First-principles data

Compound, System, Functional, Remark, Shortest bond from adsorbate Cl to surface Si [Å], Largest change in Mo-Cl bond length on adsorption [Å]
adsorbed MoCl5 on unpassivated Si(100) with a p(2×2) buckled-dimer reconstruction, "coverage 0.85 per nm², intact", r2SCAN+rVV10, "at best metastable, as a reacted form is lower in r2SCAN+rVV10", 2.22, 0.266